First-principles data

Within r²SCAN ΔSCF on r²SCAN+rVV10 geometries, an Al atom (in AlBr2; bonded to 2 Br, and to 3 O of the surface) of the adsorbed product of the step O-H* + AlBr3 → O-AlBr2* + HBr on surface-hydroxylated (0001) α-Al2O3 (areal density of bridging OH = 15.3 nm⁻²) (coverage 0.73 per nm²) (remark: not checked against measurements; the product may have lower forms) is found to have a core-level Al 2p3/2 binding-energy shift (relative to Al bonded to 3 Br in gaseous AlBr3) of -3.64 eV, an initial-state part of the Al 2p3/2 shift (relative to Al bonded to 3 Br in gaseous AlBr3) of -2.93 eV and a final-state (screening) part of the Al 2p3/2 shift (relative to Al bonded to 3 Br in gaseous AlBr3) of -0.71 eV.
A surface Al atom (bonded to 3 N, and to Cl of the adsorbate; level with the adsorbate-free surface's top heavy atom; one of 2 alike) beside the adsorbed product of the step Si2Cl6 → SiCl3* + SiCl3* (SiCl3 = trichlorosilyl) on bare AlN (10-10) substrate (coverage 1.08 per nm²) was studied in HSE06 ΔSCF on r²SCAN+rVV10 geometries (remark: its lab check passed, but had no case like this; the product may have lower forms), where its core-level Al 2p3/2 binding-energy shift (relative to the substrate's own line) equals 0.50 eV.